At the B2GP-PLYP-D3(BJ)//ωB97X-D3(BJ) level, the gas-phase ion-pair formation e⁻ + Ga(SiCl3)Cl2 → GaCl2⁻ + SiCl3⁺ + e⁻ (remark: not checked against measurements) shows a 0 K thermochemical limit for the reaction of 7.69 eV.
At the ωB97M-V//ωB97X-D3(BJ) level, the gas-phase dissociative ionization e⁻ + MoCp2(NH2)2 → MoCp(NH2)2 + Cp⁺ + 2 e⁻ (remark: not checked against measurements; a ground state's spin is unsure) shows a 0 K thermochemical limit for the reaction of 10.63 eV.
At the PBE0-D3(BJ)//ωB97X-D3(BJ) level, dissociative electron ionisation of an isolated TeH molecule into Te⁺, neutral H and 2 outgoing electrons (remark: not checked against measurements) shows a 0 K thermochemical limit for the reaction of 11.70 eV.
According to B2GP-PLYP-D3(BJ)//ωB97X-D3(BJ), the gas-phase dissociative ionization e⁻ + PbH4 → PbH3⁺ + H + 2 e⁻ (remark: not checked against measurements) has a 0 K thermochemical limit for the reaction of 10.17 eV.
At the PBE0-D3(BJ)//ωB97X-D3(BJ) level, the gas-phase dissociative ionization e⁻ + SnMeCl3 → SnMeCl2 + Cl⁺ + 2 e⁻ (remark: not checked against measurements) shows a 0 K thermochemical limit for the reaction of 16.69 eV.
At the B2GP-PLYP-D3(BJ)//ωB97X-D3(BJ) level, the gas-phase DEA reaction e⁻ + BiCl → Bi + Cl⁻ (remark: not checked against measurements) shows a 0 K thermochemical limit for the reaction of -0.45 eV.
According to B2GP-PLYP-D3(BJ)//ωB97X-D3(BJ), the gas-phase dissociative ionization e⁻ + dmap → (CH3)2NCH2CHCH3⁺ (rearranged) + O + 2 e⁻ (parent molecule: 1-dimethylamino-2-propoxyl radical) (remark: not checked against measurements) has a 0 K thermochemical limit for the reaction of 8.58 eV.
According to B2GP-PLYP-D3(BJ)//ωB97X-D3(BJ), ZnCl(CO)⁺ formation from gas-phase ZnCl2(CO) (e⁻ + ZnCl2(CO) → ZnCl(CO)⁺ + Cl + 2e⁻) (remark: not checked against measurements) has a 0 K thermochemical limit for the reaction of 11.50 eV.
At the ωB97M-V//ωB97X-D3(BJ) level, the gas-phase dissociative ionization e⁻ + (CF3)2C=CH2 → (CF3)2CCH + H⁺ + 2 e⁻ (parent molecule: hexafluoroisobutene) shows a 0 K thermochemical limit for the reaction of 18.33 eV.
At the B2GP-PLYP-D3(BJ)//ωB97X-D3(BJ) level, the gas-phase dissociative ionization e⁻ + GaMe2(OH2) → GaMe2 + H2O⁺ + 2 e⁻ (remark: not checked against measurements) shows a 0 K thermochemical limit for the reaction of 12.76 eV.
At the CCSD(T)//ωB97X-D3(BJ) level, the gas-phase electron-impact dissociative ionization InOI + e⁻ → InO⁺ (weakly bound complex) + I + 2e⁻ (remark: not checked against measurements; a large triples correction) shows a 0 K thermochemical limit for the reaction of 11.10 eV.
According to PBE0-D3(BJ)//ωB97X-D3(BJ), the gas-phase dissociative ionization e⁻ + Rh(hfac)(cod) → Rh(hfac) + cod⁺ + 2 e⁻ (cod: 1,5-cyclooctadiene, hfac: hexafluoroacetylacetonato) (remark: not checked against measurements; a ground state's spin is unsure) has a 0 K thermochemical limit for the reaction of 12.17 eV.
At the ωB97M-V//ωB97X-D3(BJ) level, the gas-phase dissociative ionization e⁻ + Zr(NH2)2(NMe2) → Zr(NH2)2 + NMe2⁺ + 2 e⁻ (remark: not checked against measurements; a ground state's spin is unsure; spin-contaminated; the ion is taken intact, though it has a lower isomer) shows a 0 K thermochemical limit for the reaction of 12.78 eV.
At the ωB97M-V//ωB97X-D3(BJ) level, the gas-phase dissociative electron attachment e⁻ + S(OH)(OiPr) → S(OH)⁻ + OiPr (remark: not checked against measurements) shows a 0 K thermochemical limit for the reaction of 1.24 eV.
According to ωB97M-V//ωB97X-D3(BJ), dissociative electron capture by gaseous IrF3Cl to give IrF2Cl + F⁻ (remark: not checked against measurements) has a 0 K thermochemical limit for the reaction of 0.03 eV.
According to CCSD(T)//ωB97X-D3(BJ), Ge(NH2)3⁺ formation from gas-phase GeH(NH2)3 (e⁻ + GeH(NH2)3 → Ge(NH2)3⁺ + H + 2e⁻) (remark: not checked against measurements) has a 0 K thermochemical limit for the reaction of 9.53 eV.
At the r²SCAN-D4//ωB97X-D3(BJ) level, the gas-phase dissociative electron attachment e⁻ + SiI(NMe2)2 → SiI(NMe2)⁻ + NMe2 (remark: not checked against measurements) shows a 0 K thermochemical limit for the reaction of 1.22 eV.
According to ωB97M-V//ωB97X-D3(BJ), the reaction ScCl3(OH2)(g) + e⁻ → ScCl3⁻(g) + H2O⁺(g) + e⁻ (remark: not checked against measurements) has a 0 K thermochemical limit for the reaction of 11.79 eV.
According to B2GP-PLYP-D3(BJ)//ωB97X-D3(BJ), the gas-phase dissociative electron attachment e⁻ + Ta(NEt)F3 → Ta(NEt)F2⁻ + F (remark: not checked against measurements) has a 0 K thermochemical limit for the reaction of 5.13 eV.
According to r²SCAN-D4//ωB97X-D3(BJ), WI2⁺ formation from gas-phase WOI2 (e⁻ + WOI2 → WI2⁺ + O + 2e⁻) (remark: not checked against measurements) has a 0 K thermochemical limit for the reaction of 15.37 eV.
At the CCSD(T)//ωB97X-D3(BJ) level, the gas-phase dissociative electron attachment e⁻ + Re(O)Me → ReO + CH3⁻ (remark: not checked against measurements; some of this molecule's thresholds have a large triples correction; a ground state's spin is unsure; lacks the spin-orbit correction) shows a 0 K thermochemical limit for the reaction of 3.01 eV.
According to ωB97M-V//ωB97X-D3(BJ), dissociative electron capture by gaseous GaH2F to give GaHF + H⁻ (remark: not checked against measurements) has a 0 K thermochemical limit for the reaction of 2.55 eV.
According to CCSD(T)//ωB97X-D3(BJ), the gas-phase dissociative ionization e⁻ + HfMeCl2 → HfMeCl + Cl⁺ + 2 e⁻ (remark: not checked against measurements; spin-contaminated) has a 0 K thermochemical limit for the reaction of 18.10 eV.
At the r²SCAN-D4//ωB97X-D3(BJ) level, the gas-phase dissociative electron attachment e⁻ + Ir(Me-amd)(cod) → Ir(Me-amd)⁻ (rearranged) + cod (Me-amd: N,N'-dimethylacetamidinato, cod: 1,5-cyclooctadiene) (remark: not checked against measurements; includes a large, rough spin-orbit shift) shows a 0 K thermochemical limit for the reaction of 4.30 eV.
At the ωB97M-V//ωB97X-D3(BJ) level, dissociative electron capture by gaseous SbH2F to give SbHF + H⁻ (remark: not checked against measurements) shows a 0 K thermochemical limit for the reaction of 1.95 eV.
At the r²SCAN-D4//ωB97X-D3(BJ) level, the gas-phase dissociative electron attachment e⁻ + Mo(CO)(CNMe) → Mo(CO) + CNMe⁻ (as loosely held pieces) (CNMe: methyl isocyanide) (remark: not checked against measurements; a ground state's spin is unsure) shows a 0 K thermochemical limit for the reaction of 2.07 eV.
According to ωB97M-V//ωB97X-D3(BJ), Cl⁻ formation from gaseous BCl3(PH3) by electron-induced ion-pair dissociation, leaving BCl2(PH3)⁺ (remark: not checked against measurements) has a 0 K thermochemical limit for the reaction of 7.00 eV.
At the B2GP-PLYP-D3(BJ)//ωB97X-D3(BJ) level, the gas-phase dissociative electron attachment e⁻ + Si(nBu)F3 → SiF3 + nBu⁻ (remark: not checked against measurements) shows a 0 K thermochemical limit for the reaction of 4.26 eV.
According to r²SCAN-D4//ωB97X-D3(BJ), the gas-phase dissociative electron attachment e⁻ + ZnEt(CF3) → Zn(CF3) + C2H5⁻ (remark: not checked against measurements) has a 0 K thermochemical limit for the reaction of 3.08 eV.
At the PBE0-D3(BJ)//ωB97X-D3(BJ) level, the reaction Ca(OH)2(g) + e⁻ → Ca(OH)⁻(g) + OH(g) (remark: not checked against measurements) shows a 0 K thermochemical limit for the reaction of 3.66 eV.
At the B2GP-PLYP-D3(BJ)//ωB97X-D3(BJ) level, the gas-phase dissociative electron attachment e⁻ + RhCp(CO)(OH2) → Rh(CO)(OH2) + Cp⁻ (remark: not checked against measurements) shows a 0 K thermochemical limit for the reaction of 1.20 eV.
At the B2GP-PLYP-D3(BJ)//ωB97X-D3(BJ) level, the gas-phase dissociative ionization e⁻ + Mo(CO)4(OH2) → Mo(CO)3(OH2)⁺ + CO + 2 e⁻ (remark: not checked against measurements) shows a 0 K thermochemical limit for the reaction of 9.15 eV.